Computed values

1. ZnCN2 in I-42d, (110) surface, ending in N over C, from the bulk band edges: HSE06 hybrid DFT CBM depth below vacuum 2.59 eV
2. lanthanum gallium nitride La₂GaN₃ in C2/c, #15, (101̄) surface, LaGa-terminated, with LaN₂ beneath, from the bulk band edges: r2SCAN meta-GGA CBM depth below vacuum 1.28 eV
3. (0001) 2H-tungsten ditelluride surface, Te-terminated, with W beneath, from the bulk band edges: r2SCAN+rVV10 CBM depth below vacuum 3.82 eV
4. Na3Ca3InP4 in P63mc, (21-30) surface, ending in Na (out of NaCa) over Ca, Na (out of NaInP), P, P, NaCa, P, InP (out of NaInP), Ca (out of NaCa) and NaCa, from the bulk band edges: HSE06 hybrid DFT CBM depth below vacuum 1.16 eV
5. lanthanum copper oxyselenide (LaCuOSe) in P4/nmm, #129, (102) surface, CuO-terminated, with Se beneath, from the bulk band edges: HSE06 hybrid DFT CBM depth below vacuum 1.73 eV
6. (100) GaCrTeO₆ surface in P4₂nm, #102, terminated by 3 O, with GaCrTe beneath, from the bulk band edges: r2SCAN+U CBM depth below vacuum 5.70 eV
7. (001) LuWO₄Cl surface in P1̄, #2, O-terminated, with W beneath, from the bulk band edges: r2SCAN meta-GGA CBM depth below vacuum 4.71 eV
8. (010) wurtzite-derived zinc titanium nitride surface, ZnTiN₂-terminated, with ZnTiN₂, pattern: 2 of 2 that end so beneath, from the bulk band edges: r2SCAN meta-GGA CBM depth below vacuum 2.10 eV
9. gallium aluminum nitride Ga₂AlN₃ in Imm2, #44, (100) surface, Ga₂AlN₃-terminated, with Ga₂AlN₃ beneath, from the bulk band edges: r2SCAN meta-GGA CBM depth below vacuum 3.19 eV
10. (011) Ba₄Si₂Te₅Se₃ surface in P1, #1, Ba-terminated, with Te beneath, from the bulk band edges: HSE06 hybrid DFT CBM depth below vacuum 2.17 eV
11. CuZn2AlSe4 in I-42m, (101) surface, ending in half a plane of Cu over Se, from the bulk band edges: HSE06 hybrid DFT CBM depth below vacuum 3.74 eV
12. manganese indium gallium fluoride MnInGaF₆ in P312, #149, (0001) surface, terminated by a half-occupied layer of In, with 3 F beneath, from the bulk band edges: HSE06 hybrid DFT CBM depth below vacuum 2.07 eV
13. rubidium selenide Rb₂Se₃ in Cmc2₁, #36, (010) surface, Rb-terminated, with Rb and 2 Se beneath, from the bulk band edges: r2SCAN+rVV10 CBM depth below vacuum 2.35 eV
14. (001) C₂₀H₄₄Li₂N₄ surface in P1̄, #2, H-terminated, with H (out of CH₂), CH (out of CH₂), H (out of CH₂), CH, CH (out of CH₂) and 2 H beneath, from the bulk band edges: HSE06 hybrid DFT CBM depth below vacuum 0.09 eV
15. (001) Bi₂OSe₂ surface in P4/nmm, #129, Se-terminated, with Bi beneath, from the bulk band edges: HSE06 hybrid DFT CBM depth below vacuum 4.55 eV
16. HgBeSe2 in I-42d, (102) surface, ending in Se over Hg2Be2Se2, from the bulk band edges: r2SCAN meta-GGA CBM depth below vacuum 4.49 eV
17. AgPd(SO4)2 in C2/m, (101) surface, ending in 4 O over S, from the bulk band edges: HSE06 hybrid DFT CBM depth below vacuum 6.87 eV
18. (112̄) Cu₂CdGeSeS₃ surface in Cm, #8, Se-terminated, with Ge beneath, from the bulk band edges: r2SCAN meta-GGA CBM depth below vacuum 4.55 eV
19. RbCuO in I4/mmm, (001) surface, ending in RbCuO over RbCuO, from the bulk band edges: HSE06 hybrid DFT CBM depth below vacuum 1.41 eV
20. Cs2Cu3SnF12 in R-3m, (0001) surface, ending in Cs over 3 F, from the bulk band edges: r2SCAN meta-GGA CBM depth below vacuum 4.86 eV
21. strontium tungsten oxide Sr₂WO₅ in Pnma, #62, (100) surface, terminated by 2 O, with Sr (out of SrW), O, W (out of SrW) and O beneath, from the bulk band edges: r2SCAN meta-GGA CBM depth below vacuum 2.34 eV
22. aluminum titanium oxide Al₄TiO₈ in C2/m, #12, (001) surface, O-terminated, with Al beneath, from the bulk band edges: r2SCAN meta-GGA CBM depth below vacuum 5.79 eV
23. KPO3NH3 in P21/c, (011) surface, ending in O over OH, from the bulk band edges: r2SCAN meta-GGA CBM depth below vacuum 0.77 eV
24. cesium silver fluoride CsAgF₃ in I4/mcm, #140, (101) surface, terminated by a half-occupied layer of F, with a half-occupied layer of Ag, a half-occupied layer of F and CsF beneath, from the bulk band edges: HSE06 hybrid DFT CBM depth below vacuum 5.05 eV
25. (001) RbVP₂S₇ surface in C2, #5, terminated by a half-occupied layer of Rb, with S beneath, from the bulk band edges: HSE06 hybrid DFT CBM depth below vacuum 2.64 eV
26. cadmium antimonide CdSb₂ in I4₁22, #98, (100) surface, terminated by 2 Sb, with Sb beneath, from the bulk band edges: r2SCAN+rVV10 CBM depth below vacuum 4.86 eV
27. HfZrO4 in P-4m2, (102) surface, ending in half a plane of O over half a plane of O and Hf, from the bulk band edges: HSE06 hybrid DFT CBM depth below vacuum 3.07 eV
28. rubidium gold oxide RbAuO in I4/mmm, #139, (101) surface, terminated by a half-occupied layer of Rb, with O beneath, from the bulk band edges: HSE06 hybrid DFT CBM depth below vacuum 0.73 eV
29. Li3Sr2NbN4 in Pnnm, (001) surface, ending in 2 Li (out of Li2SrN2) over SrN2 (out of Li2SrN2) and Li2Sr2Nb2N4, from the bulk band edges: HSE06 hybrid DFT CBM depth below vacuum 0.14 eV
30. (102̄) SrSnSiO₅ surface in C2/c, #15, terminated by 2 O, with SrSnSiO beneath, from the bulk band edges: HSE06 hybrid DFT CBM depth below vacuum 2.62 eV
31. (112̄0) BaGe₇P₁₂ surface in R3̄, #148, terminated by a half-occupied layer of BaGe, with P beneath, from the bulk band edges: HSE06 hybrid DFT CBM depth below vacuum 3.18 eV
32. Li2CoGeS4 in Pc, (011) surface, ending in half a plane of Li over S, from the bulk band edges: HSE06 hybrid DFT CBM depth below vacuum 3.65 eV